DFT results

[PBEsol] Ru2MgGe2 in No. 139: density of states within about 0.2 eV of the Fermi level = 0.254 states/eV per atom, shear modulus (Hill average) = 34.42 GPa, Young's modulus (Hill average) = 95.46 GPa, elastic constant C11 = 182.7 GPa, elastic constant C12 = 130.0 GPa, elastic constant C13 = 107.7 GPa
[HSEsol] Ag2AsS3 in No. 44 (remark: doubtful: it relaxed to a cell whose proportions differ from the given one's by over 8%): density of states within about 0.2 eV of the Fermi level = 0.074 states/eV per atom
[LDA (VWN)] Nb3Te2 in No. 139, -2% biaxial strain in the (001) plane: density of states within about 0.2 eV of the Fermi level = 0.473 states/eV per atom
[optB88-vdW] SnNi3N in No. 221, -1.5% biaxial strain in the (111) plane: density of states within about 0.2 eV of the Fermi level = 0.804 states/eV per atom, energy relative to the unstrained cell = 2.374 meV/atom, mean in-plane stress, positive in tension = -2.524 GPa
[SOGGA11] AlMo2C in No. 166: density of states within about 0.2 eV of the Fermi level = 1.112 states/eV per atom, mean Fermi velocity = 2.955 10⁵ m/s
[r2SCAN+SOC] NbV4B4 in No. 87: density of states within about 0.2 eV of the Fermi level = 0.471 states/eV per atom
[r²SCAN] AlGa2InP4 in No. 12: density of states within about 0.2 eV of the Fermi level = 0.298 states/eV per atom
[HSE06] In3SeS in No. 10: density of states within about 0.2 eV of the Fermi level = 0.157 states/eV per atom